Simulation summary

Q: What does MACE-MPA-0 (machine-learned potential) give for ZrPtNi2Si4 [#6] (remark: doubtful: it relaxed to a cell whose proportions differ from the given one's by over 8%)?
A: The lowest zone-centre optic mode frequency (negative when imaginary) is 76.03 cm^-1.

Task: estimate the PBE result for VCoSi [#216].
Answer: lowest zone-centre optic mode frequency (negative when imaginary) 295.5 cm^-1

Q: What does GFN1-xTB (tight binding) give for In4Ga3BN8 [#6]?
A: The lowest zone-centre optic mode frequency (negative when imaginary) is -462.2 cm^-1.

Task: estimate the PBE+D3(BJ) result for magnesium germanium nitride [#156] (biaxially strained by -1.5% in the (0001) plane).
Answer: lowest zone-centre optic mode frequency (negative when imaginary) 150.1 cm^-1

Task: estimate the PET-OMat-S (machine-learned potential) result for AlMoN2 [#164].
Answer: lowest zone-centre optic mode frequency (negative when imaginary) 225.2 cm^-1

Task: estimate the GFN1-xTB (tight binding) result for Sn7C [P-43m] (-4.5% biaxial strain in the (001) plane, other dimensions held).
Answer: lowest zone-centre optic mode frequency (negative when imaginary) -94.85 cm^-1

Q: What does LDA give for a sheet of molybdenum ditelluride (biaxial strain ε_∥ = -1%)?
A: The lowest zone-centre optic mode frequency (negative when imaginary) is 119.8 cm^-1.

Task: estimate the PBE result for Pb3CdSSe3 [R3m].
Answer: lowest zone-centre optic mode frequency (negative when imaginary) 38.95 cm^-1

Q: What does r²SCAN give for ordered SnSe0.5Te0.5 [#123]?
A: The lowest zone-centre optic mode frequency (negative when imaginary) is -78.13 cm^-1.

Q: What does LDA give for barium hydride iodide [#129] (under +2.25% shear between [100] and [001])?
A: The lowest zone-centre optic mode frequency (negative when imaginary) is 64.69 cm^-1, the average ε_∞ is 5.020 and the long-wavelength refractive index n_∞ averaged over polarisation directions is 2.241.

Q: What does SevenNet-l3i5 (machine-learned potential) give for ordered ZnSe0.75Te0.25 [#156]?
A: The lowest zone-centre optic mode frequency (negative when imaginary) is 32.23 cm^-1.

Task: estimate the r²SCAN result for Mg3SSeTe [#156].
Answer: lowest zone-centre optic mode frequency (negative when imaginary) 26.71 cm^-1

Task: estimate the PET-MAD-S 1.6 (machine-learned potential) result for delta-tungsten mononitride [#187] (+3% (0001) biaxial strain, out-of-plane dimension fixed).
Answer: lowest zone-centre optic mode frequency (negative when imaginary) 320.6 cm^-1

Q: What does GFN1-xTB (tight binding) give for Ga6Al2PAs7 [#156]?
A: The lowest zone-centre optic mode frequency (negative when imaginary) is 25.28 cm^-1.

Task: estimate the PET-OMAD-S (machine-learned potential) result for SrGa2 [P6/mmm] (+0.8% uniaxial strain along [1-100]).
Answer: lowest zone-centre optic mode frequency (negative when imaginary) 79.66 cm^-1

Task: estimate the PET-OMat-S+D3(BJ) (machine-learned potential) result for YScGaN3 [#44].
Answer: lowest zone-centre optic mode frequency (negative when imaginary) -161.2 cm^-1

Q: What does PBEsol give for TiAlN2 [P3m1]?
A: The lowest zone-centre optic mode frequency (negative when imaginary) is 133.2 cm^-1.

Task: estimate the PBE result for Sn2HgSeTe2 [#156].
Answer: lowest zone-centre optic mode frequency (negative when imaginary) 37.99 cm^-1

Q: What does PBE give for a sheet of PtTe2?
A: The lowest zone-centre optic mode frequency (negative when imaginary) is 125.4 cm^-1.

Q: What does PBEsol give for LuNbO4 [P2/c]?
A: The lowest zone-centre optic mode frequency (negative when imaginary) is 109.8 cm^-1, the average ε_∞ is 5.134 and the long-wavelength refractive index n_∞ averaged over polarisation directions is 2.266.

Task: estimate the PBE result for titanium orthosilicate [#216].
Answer: lowest zone-centre optic mode frequency (negative when imaginary) -29.76 cm^-1

Task: estimate the r²SCAN result for CoNiAl2 [#123] (4 GPa).
Answer: lowest zone-centre optic mode frequency (negative when imaginary) 200.1 cm^-1

Q: What does PET-MAD-S 1.6 (machine-learned potential) give for LaCuNCl [R3m]?
A: The lowest zone-centre optic mode frequency (negative when imaginary) is 91.65 cm^-1.

Q: What does rigid-ion Morse (force field) give for rutile tin dioxide (under +0.75% shear between [100] and [001])?
A: The lowest zone-centre optic mode frequency (negative when imaginary) is 171.3 cm^-1.